First-principles data

With DFT (PBE), we obtain for La2Cl3Br3 (Pm) (+3.6% shear strain between [010] and [001]) (remark: doubtful) an effective mass of electrons of 6.71 m_0.

Calculations on Ga$_{2}$Al$_{2}$SnO$_{8}$ (C2/m) (ε_[001] = +1%, uniaxial) with DFT (PBE) yield an effective mass of electrons of 0.31 m_0.

With DFT (PBE), we obtain for ordered Hf$_{0.25}$Zr$_{0.75}$O$_{2}$ (Amm2) ((010) plane strained biaxially by -1%) an effective mass of electrons of 0.79 m_0.

With revPBE, we obtain for Ba$_{2}$SrHf$_{3}$O$_{9}$ (P4/mmm) an effective mass of electrons of 0.48 m_0.

With optB88-vdW, we obtain for Li$_{2}$TaNbO$_{6}$ (R3) (uniaxially strained by -3% along [0001], zero transverse strain) (remark: doubtful) an effective mass of electrons of 1.57 m_0.

With DFT (LDA), we obtain for GaNO$_{4}$ (P3$_{1}$21) an effective mass of electrons of 0.53 m_0.

With DFT (PBE), we obtain for Na2TaNbO6 (Amm2) an effective mass of electrons of 0.49 m_0.

Calculations on InGa$_{2}$AlS$_{6}$ (R3) with DFT (PBEsol) yield an effective mass of electrons of 0.10 m_0.

Calculations on rock salt NaBr (-3.6% (001) biaxial strain, out-of-plane dimension fixed) with DFT (PBEsol) yield an effective mass of electrons of 0.30 m_0.

With DFT (PBEsol), we obtain for KTlAl$_{2}$Cl$_{8}$ (Cmmm) an effective mass of electrons of 0.61 m_0.

With DFT (PBEsol), we obtain for Cd$_{6}$S$_{5}$Se (P3m1) an effective mass of electrons of 0.10 m_0.

Calculations on GaAl2N3 (C222) (+3% biaxial strain in the (100) plane, other dimensions held) with DFT (PBEsol) yield an effective mass of electrons of 0.24 m_0.

With AM05, we obtain for ScZnAlO$_{4}$ (R3m) ((0001) plane strained biaxially by -3%) an effective mass of electrons of 0.42 m_0.

Calculations on Ba$_{2}$ZrPbO$_{6}$ (P4/mmm) (in the Ba$_{2}$TiPbO$_{6}$ lattice) with DFT (PBE) yield an effective mass of electrons of 0.22 m_0.

With DFT (r2SCAN), we obtain for Sc$_{2}$Al$_{3}$BN$_{6}$ (Cm) (remark: doubtful) an effective mass of electrons of 1.42 m_0.

Calculations on BeCd$_{4}$Zn$_{3}$Te$_{8}$ (Pm) (+2% (100) biaxial strain, out-of-plane dimension fixed) with DFT (LDA) yield an effective mass of electrons of 0.08 m_0.

Calculations on Mg2GeSiN4 (Pc) (-0.75% uniaxial strain along [010]) with DFT (PBE) yield an effective mass of electrons of 0.30 m_0.

Calculations on HfWO$_{5}$ (Pmn2$_{1}$) with DFT (PBEsol) yield an effective mass of electrons of 0.68 m_0.

With DFT (r2SCAN), we obtain for YNbO$_{4}$ (Cmmm) (under an applied pressure of 3 GPa) an effective mass of electrons of 0.88 m_0.

Calculations on ordered Mg$_{0.5}$Zn$_{0.5}$O (P4/mmm) (ε_[100] = +2%, uniaxial) with DFT (LDA) yield an effective mass of electrons of 0.25 m_0.

With DFT (PBE), we obtain for BiMn$_{2}$VO$_{7}$ (Cm) (+2% (001) biaxial strain, out-of-plane dimension fixed) an effective mass of electrons of 0.86 m_0.

Calculations on thortveitite-type In$_{2}$Si$_{2}$O$_{7}$ ((001) plane strained biaxially by +1%) with DFT (PBE) yield an effective mass of electrons of 0.33 m_0.

Calculations on Sn3SiO8 (R-3) with SCAN yield an effective mass of electrons of 0.21 m_0.

With DFT (PBEsol), we obtain for GaAlO3 (Cm) (-3% biaxial strain in the (001) plane) an effective mass of electrons of 0.33 m_0.